Simulation summary

a regular Si-Si bond with added 2 F near the interface of SiO2 on relaxed Si0.5Ge0.5(001) (0.7 Å into the Si0.5Ge0.5 from interface 2) was studied in HISS (remark: one site in one model; one charge is only metastable; the same calculation in HSE06 missed its lab check), where its thermodynamic charge-state transition energy (+2/0) from the valence band top of Si0.5Ge0.5 equals -0.69 eV.